First-principles data

compound & space group & case & method & remark & result \\
\hline
palladium nickel germanide PdNiGe$_2$ & Pmn2$_1$ & (100) slab, 7.0 Å film & PBEsol & - & average distance from each atom to its closest neighbor 2.366 Å; film thickness (nucleus to nucleus) 5.250 Å; minimum atomic pair distance r$_{min}$ 2.290 Å \\
PdAuSn$_8$ intermetallic & C222 & (100) slab, 6.6 Å film & PBE & - & average distance from each atom to its closest neighbor 2.798 Å; film thickness (nucleus to nucleus) 4.418 Å; minimum atomic pair distance r$_{min}$ 2.722 Å \\
barium phosphide Ba$_2$P & R$\bar{3}$m & (10$\bar{1}$1) slab, 15.6 Å film & PBEsol & - & average distance from each atom to its closest neighbor 3.090 Å; film thickness (nucleus to nucleus) 13.21 Å; minimum atomic pair distance r$_{min}$ 3.018 Å \\
CuPt-ordered In2AsSb & R3m & (11-20) surface, 9.1 Å film & PBE & - & average distance from each atom to its closest neighbor 2.715 Å; film thickness (nucleus to nucleus) 7.767 Å; minimum atomic pair distance r$_{min}$ 2.659 Å \\
rocksalt titanium nitride(110) & Fm$\bar{3}$m & 5.9 Å film & PBEsol & - & average distance from each atom to its closest neighbor 2.000 Å; film thickness (nucleus to nucleus) 4.405 Å; minimum atomic pair distance r$_{min}$ 1.963 Å \\
Cu5Al & C2/m & (100) surface, 12.7 Å film & PBE & - & average distance from each atom to its closest neighbor 2.563 Å; film thickness (nucleus to nucleus) 10.52 Å; minimum atomic pair distance r$_{min}$ 2.549 Å \\
CdZnTe2 & R3m & (11-20) surface, 8.8 Å film & PBEsol & - & average distance from each atom to its closest neighbor 2.638 Å; film thickness (nucleus to nucleus) 7.425 Å; minimum atomic pair distance r$_{min}$ 2.578 Å \\
tetragonal strontium disilicide(110) & - & 4.7 Å film & PBEsol & - & average distance from each atom to its closest neighbor 2.594 Å; film thickness (nucleus to nucleus) 3.329 Å; minimum atomic pair distance r$_{min}$ 2.293 Å \\
MgZnO2 & R-3m & (10-10) surface, 4.4 Å film & PBE & - & average distance from each atom to its closest neighbor 1.910 Å; film thickness (nucleus to nucleus) 4.528 Å; minimum atomic pair distance r$_{min}$ 1.780 Å \\
hübnerite (manganese tungstate) & - & (001) slab, 7.5 Å film & PBEsol & - & average distance from each atom to its closest neighbor 1.861 Å; film thickness (nucleus to nucleus) 6.812 Å; minimum atomic pair distance r$_{min}$ 1.778 Å \\
ordered In$_{0.5}$Al$_{0.5}$Sb(11$\bar{2}$0) & P3m1 & 6.7 Å film & r2SCAN & - & average distance from each atom to its closest neighbor 2.706 Å; film thickness (nucleus to nucleus) 5.130 Å; minimum atomic pair distance r$_{min}$ 2.644 Å \\
hcp rhenium(11$\bar{2}$0) & P6$_3$/mmc & 8.3 Å film & PBE & - & average distance from each atom to its closest neighbor 2.560 Å; film thickness (nucleus to nucleus) 6.604 Å; minimum atomic pair distance r$_{min}$ 2.538 Å \\
NbP & I41md & (110) surface, 3.5 Å film & PBEsol & - & average distance from each atom to its closest neighbor 2.443 Å; film thickness (nucleus to nucleus) 2.767 Å; minimum atomic pair distance r$_{min}$ 2.423 Å \\
cobalt nickel silicide CoNiSi$_2$ & Pmm2 & (110) slab, 8.6 Å film & PBEsol & - & average distance from each atom to its closest neighbor 2.287 Å; film thickness (nucleus to nucleus) 6.638 Å; minimum atomic pair distance r$_{min}$ 2.223 Å \\
Bi$_4$Sb$_2$Se$_3$Te$_6$ & Cm & sheet, 2 layers & PBE+D3(BJ) & - & average distance from each atom to its closest neighbor 2.990 Å; distance between the outermost atomic planes 17.29 Å; average interlayer distance d 9.937 Å \\
ZrOSe(001) & P2$_1$3 & 8.7 Å film & PBEsol & - & average distance from each atom to its closest neighbor 2.202 Å; film thickness (nucleus to nucleus) 7.064 Å; minimum atomic pair distance r$_{min}$ 1.902 Å \\
Hf$_5$Zr intermetallic & P$\bar{6}$m2 & (11$\bar{2}$0) slab, 7.9 Å film & PBEsol & - & average distance from each atom to its closest neighbor 2.985 Å; film thickness (nucleus to nucleus) 6.097 Å; minimum atomic pair distance r$_{min}$ 2.969 Å \\
VO2 & - & (100) film, about 9 Å thick, with S for the outermost O & PBEsol & - & average distance from each atom to its closest neighbor 1.902 Å; distance between the outermost atomic planes 9.819 Å; distance from a substituted site to the nearest host atom in the film 2.245 Å \\
chromium cobalt oxide CrCo$_3$O$_8$ & R$\bar{3}$m & sheet, 2 layers & PBE+D3(BJ) & - & average distance from each atom to its closest neighbor 1.875 Å; distance between the outermost atomic planes 6.441 Å; average interlayer distance d 4.525 Å \\
magnesium cadmium zinc oxide Mg$_2$CdZnO$_4$ & P4mm & (110) slab, 11.0 Å film & PBEsol & - & average distance from each atom to its closest neighbor 2.097 Å; film thickness (nucleus to nucleus) 9.305 Å; minimum atomic pair distance r$_{min}$ 2.006 Å \\
InBNSb(11$\bar{2}$0) & R3m & 5.4 Å film & PBEsol & - & average distance from each atom to its closest neighbor 1.822 Å; film thickness (nucleus to nucleus) 4.181 Å; minimum atomic pair distance r$_{min}$ 1.360 Å \\
Ga$_2$Ta$_3$ intermetallic & P4/mbm & (100) slab, 3.4 Å film & PBEsol & - & average distance from each atom to its closest neighbor 2.686 Å; film thickness (nucleus to nucleus) 2.509 Å; minimum atomic pair distance r$_{min}$ 2.675 Å \\
TiTaRe$_2$ intermetallic & Fm$\bar{3}$m & (110) slab, 4.5 Å film & PBE & - & average distance from each atom to its closest neighbor 2.615 Å; film thickness (nucleus to nucleus) 2.188 Å; minimum atomic pair distance r$_{min}$ 2.614 Å \\
tantalum nitride (TaN) & - & (10-10) film, about 7 Å thick, with Ru for the outermost Ta & LDA & - & average distance from each atom to its closest neighbor 2.020 Å; distance between the outermost atomic planes 5.398 Å; distance from a substituted site to the nearest host atom in the film 1.993 Å \\
D023 hafnium trialuminide(100) & I4/mmm & 6.0 Å film & PBE & - & average distance from each atom to its closest neighbor 2.840 Å; film thickness (nucleus to nucleus) 4.248 Å; minimum atomic pair distance r$_{min}$ 2.805 Å \\
B20 manganese monosilicide(001) & - & 9.0 Å film & PBEsol & - & average distance from each atom to its closest neighbor 2.310 Å; film thickness (nucleus to nucleus) 7.543 Å; minimum atomic pair distance r$_{min}$ 2.272 Å \\
MoOSe(001) & P2$_1$3 & 5.6 Å film & PBEsol & doubtful: the cells may differ in a second way, such as a distortion that only some of them made, so their differences needn't come from the stated change & average distance from each atom to its closest neighbor 2.107 Å; film thickness (nucleus to nucleus) 3.944 Å; minimum atomic pair distance r$_{min}$ 1.846 Å \\
NbMoAs2 & P-6m2 & (11-20) surface, 6.3 Å film & PBEsol & - & average distance from each atom to its closest neighbor 2.440 Å; film thickness (nucleus to nucleus) 5.216 Å; minimum atomic pair distance r$_{min}$ 2.318 Å \\
Cs$_2$TiBrICl$_4$(100) & I4mm & 11.1 Å film & LDA & - & average distance from each atom to its closest neighbor 2.632 Å; film thickness (nucleus to nucleus) 10.55 Å; minimum atomic pair distance r$_{min}$ 2.278 Å \\
ordered FeGe$_{0.5}$Si$_{0.5}$(010) & Pmn2$_1$ & 11.0 Å film & PBEsol & - & average distance from each atom to its closest neighbor 2.348 Å; film thickness (nucleus to nucleus) 10.40 Å; minimum atomic pair distance r$_{min}$ 2.252 Å \\
A-type yttrium oxide(11$\bar{2}$0) & P$\bar{3}$m1 & 9.2 Å film & PBE & - & average distance from each atom to its closest neighbor 2.208 Å; film thickness (nucleus to nucleus) 7.601 Å; minimum atomic pair distance r$_{min}$ 2.107 Å \\
GaAlNP(11$\bar{2}$0) & P3m1 & 7.1 Å film & PBE & - & average distance from each atom to its closest neighbor 1.983 Å; film thickness (nucleus to nucleus) 6.369 Å; minimum atomic pair distance r$_{min}$ 1.807 Å \\